{"formula": "a-InGaZnO (In:Ga:Zn = 1:3:2)", "case": "In atom (bonded to 5 O; 2.85 Å from the defect) at interstitial H (charge -1; as a hydroxyl; nearest metals Zn at 2.4 Å, Zn at 2.5 Å, Zn at 2.8 Å, In at 2.9 Å and Ga at 2.9 Å)", "xc": "r²SCAN", "remark": "such values missed their lab check, which had only other elements; a learned potential made the glass; metals trap two of the electrons, and in HSE06 such forms are almost never as stable as charge +1", "¹¹⁵In NMR quadrupolar coupling parameter C_Q [MHz]": -280, "asymmetry parameter η of the electric field gradient tensor": 0.81}
{"formula": "[Ru(H2O)6]²⁺ + SO4²⁻ = [Ru(SO4)(H2O)5] + H2O (aqueous)", "case": "ligand, in any protonation state: sulfate", "xc": "r2SCAN-D4/SMD//B3LYP-D4 with 12 explicit outer waters", "remark": "the same calculation in ωB97M-V/SMD missed its lab check; the method's mean absolute error on like measurements is 1.9 log units; a structure keeps a stray imaginary mode", "log10 K_assoc at T = 25 °C": 5.1}
{"formula": "12.5 cat% Al-doped polar orthorhombic HfO2 (Pca21) with charge-compensating vacancies on 3.12% of the oxygen sites and dopants sequentially filling neighboring cation layers perpendicular to the c axis", "case": "unstrained Hf28Al4O62 supercell", "xc": "LDA", "remark": "not checked against measurements", "average high-frequency dielectric constant ε∞": 4.91}
{"formula": "the gas-phase dissociative ionization e⁻ + AlEtCl → AlCl⁺ + C2H5 + 2 e⁻", "xc": "CCSD(T)//ωB97X-D3(BJ)", "remark": "not checked against measurements", "thermochemical threshold Eth(0 K) [eV]": 10.45}
{"formula": "Pca21-phase HfO2 with Zr on 50% of cation sites, the Zr dopants taking adjacent cation planes normal to the polar phase's c axis in succession", "case": "fully relaxed Hf16Zr16O64 supercell, single-domain, x_1 along the long axis and x_3 along P, with P referenced to fluorite", "xc": "r²SCAN", "remark": "not checked against measurements", "elastic constant C11 [GPa]": 373, "elastic constant C22 [GPa]": 403, "elastic constant C33 [GPa]": 395, "elastic constant C23 [GPa]": 130, "elastic constant C13 [GPa]": 107, "elastic constant C12 [GPa]": 143}
{"formula": "C_i near the SiO2/4H-SiC interface, polar (0001) and (000-1) faces", "case": "4.2 Å into the 4H-SiC from interface 1, the Si face, (0001), of 4H-SiC against SiO2, bonded to 1 C + 2 Si at charge +2, bonded to 1 C + 3 Si at charge -2, Fermi level at the VBM of 4H-SiC, against graphite", "xc": "HISS", "remark": "one site in one model; a lower state of another sort isn't counted; not checked against measurements", "defect formation energy in charge state +1 [eV]": 4.29, "defect formation energy in charge state 0 [eV]": 5.98}
{"formula": "intermetallic YNiAl2", "sg": "No. 63", "case": "r2SCAN cell and atomic positions, with b > c > a", "xc": "r2SCAN+SOC", "average Fermi velocity [×10⁵ m/s]": 5.53}
{"formula": "a-SiN:H ([H] = 20 at.%, cell composition Si44N62H26)", "case": "one CO2 molecule, guest stationary in the most stable position of one cell, its centre 1.74 Å from the nearest atom of the empty glass, nearest guest–host pair O–H at 1.97 Å", "xc": "r2SCAN+rVV10", "remark": "the glass is a bond-switching model; for the intact gas, which may also react with the glass", "atoms-in-molecules (AIM) net molecular charge [e]": -0.08, "maximum intramolecular bond distance [angstrom]": 1.168, "largest single-atom displacement of the glass network [angstrom]": 0.64, "strain energy stored in the glass [eV]": 0.36}
{"formula": "In-Ga-O in the amorphous phase (In:Ga at. ratio 2:1)", "case": "In atom (bonded to 5 O; to 6 O without the defect; 3.62 Å from the defect) at an O vacancy (charge 0; the missing O was bonded to 1 In and 2 Ga; nearest metals Ga at 2.0 Å, In at 2.1 Å, Ga at 2.3 Å, In at 2.4 Å and In at 3.2 Å)", "xc": "LAK on r2SCAN geometries", "remark": "such values missed their lab check, which had only other elements; a learned potential made the glass", "¹¹⁵In NMR quadrupolar coupling parameter C_Q [MHz]": 305}
{"formula": "non-crystalline SiO2 with 4.1 surface OH groups per square nanometer", "case": "bis(ethylcyclopentadienyl)ruthenium adsorbed on a full inhibitor layer of 2,2,6,6-tetramethyl-3,5-heptanedione (enol) (bound by Hthd + OH* → C11H19O2* + H2O; 1.4 per nm²), less one molecule per cell,, A = 1.45 nm² per cell", "xc": "rev-vdW-DF2//r2SCAN+rVV10", "remark": "not checked against measurements; one patch of a glass that a learned potential made; the slab has a lower form", "energy of molecular adsorption, with negative values meaning bound [eV]": -0.93}
{"formula": "non-crystalline Al2O3 with 7.2 surface OH groups per square nanometer", "case": "reaction O-H* + GaMe3 → O-GaMe2* + CH4 (GaMe3 = trimethylgallium), 1.11 nm² surface unit cell, gas-phase pressure of 10 Pa", "xc": "transition-state theory on HSE06-D3(BJ)//r2SCAN+rVV10", "remark": "r2SCAN+rVV10 missed its lab check on sticking probabilities; one patch of a glass that a learned potential made; the slab has a lower form", "log10 of the back-reaction rate constant in s⁻¹ at 250 °C": -4.7, "log10 of the reaction probability per surface collision at 250 °C": 0.0}
{"formula": "reaction Ti(N(CH3)2)4(g) + 4 SiHCl3(g) → TiSi2(s) + 2 SiCl4(g) + 4 CH3NCH2(g) + 2 H2(g) + 4 HCl(g)", "xc": "ωB97M-V with measured sublimation enthalpies and rev-vdW-DF2's formation energy of the solid", "remark": "this method missed its lab check", "ΔrH(298 K) [eV]": 6.70}